When the etch step (*O)2SiF2 + NF3(g) → (*O)SiF3 + *ONF2 (NF3 breaking the Si-O back bond) on SiO2 (amorphous, F coverage 4.1 nm⁻²) (at the Si that starts bonded to F at 1.56, F at 1.58, O at 1.60 and O at 1.61 Å, whose 1.61 Å bond breaks, 1.45 nm² cell) is calculated with HSE06-D3(BJ)//r2SCAN+rVV10 (remark: its electronic state is in doubt; one edge is a state of the slab's back; one patch of a glass that a learned potential made; one site of one small amorphous model; the surface is metastable, as it has a lower form), the calculated HOMO–LUMO gap of the thin slab at the transition state, including surface states is 1.02 eV.